First-principles data

According to r²SCAN+rVV10, C12H8Cl2FeN4 (P21/c) has a magnetization M of 0.0 μ_B/atom.

At the r2SCAN level, Sn₄NiCoLa₂ (Amm2, no. 38) shows a magnetization M of 0.0 μ_B/atom.

According to r²SCAN+U, MnCa₂SbO₆ (P2₁/m, no. 11) has a magnetization M of 0.0 μ_B/atom.

According to r2SCAN, RhYCa₂O₆ (P2₁/c, no. 14) has a magnetization M of 0.2 μ_B/atom.

According to r2SCAN, UReC2 (Pnma) has a magnetization M of 0.3 μ_B/atom.

At the r²SCAN+U level, Mn₂O₄B (P2₁/c, no. 14) shows a magnetization M of 0.0 μ_B/atom.

According to r²SCAN+U, Np₂O₂Br₅ (C2/m, no. 12) has a magnetization M of 0.6 μ_B/atom.

At the r2SCAN level, K4Ac3CdO8 (C2/m) shows a magnetization M of 0.1 μ_B/atom.

According to r2SCAN, Cu₃Ni₅ (R3̄m, no. 166) has a magnetization M of 0.3 μ_B/atom.

At the r2SCAN level, GdOF (R-3m) shows a magnetization M of 0.0 μ_B/atom.

According to r2SCAN, NiVZr (Imma, no. 74) has a magnetization M of 0.2 μ_B/atom.

According to r2SCAN, Sn₂MnS₄ (Cmmm, no. 65) has a magnetization M of 0.0 μ_B/atom.

At the r2SCAN level, GdTc3O12 (R3c) shows a magnetization M of 0.4 μ_B/atom.

At the r²SCAN+U+rVV10 level, MnNa₃Br₆ (C2/c, no. 15) shows a magnetization M of 0.4 μ_B/atom.

At the r²SCAN+U level, cobalt trifluoride (C2/c, no. 15) shows a magnetization M of 0.0 μ_B/atom.

At the r2SCAN level, PdNi₂Sc₄ (R3̄m, no. 166) shows a magnetization M of 0.0 μ_B/atom.

According to r2SCAN, MnW₂Ti₂ (I4/mmm, no. 139) has a magnetization M of 0.4 μ_B/atom.

At the r2SCAN level, ReAg₆F₁₂ (R3̄, no. 148) shows a magnetization M of 0.1 μ_B/atom.

According to r²SCAN+rVV10, K₄N₂Br₃ (C2/c, no. 15) has a magnetization M of 0.1 μ_B/atom.

According to r2SCAN, AlGaSc₃ (Cmcm, no. 63) has a magnetization M of 0.3 μ_B/atom.

According to r²SCAN+rVV10, Eu2SnS4 (Pbam) has a magnetization M of 0.0 μ_B/atom.

At the r2SCAN level, Ni₅Co₂V₂ (P1̄, no. 2) shows a magnetization M of 0.0 μ_B/atom.

According to r2SCAN, Sr₉Ge₃N₂ (P3̄m1, no. 164) has a magnetization M of 0.1 μ_B/atom.

According to r2SCAN, CaTc2F11 (I4/mcm) has a magnetization M of 0.4 μ_B/atom.